Simulation summary

Q: What does HSE06 on r2SCAN geometries give for a Zn atom (neighbours O at 1.96, 1.97, 1.99 and 2.02 Å; nearest metal In at 2.96 Å; 2.57 Å from the defect) at interstitial H (charge +1; as a hydroxyl; nearest metals Zn at 2.6 Å, Zn at 2.6 Å and In at 3.1 Å) in amorphous InGaZnO₄ with a low mass density of 4.75 g cm⁻³ (remark: such values missed their lab check; a learned potential made the glass; the sign means little, as η is near 1)?
A: The nuclear quadrupole coupling constant C_Q of ⁶⁷Zn is -9.7 MHz and the quadrupolar asymmetry parameter ηQ is 0.94.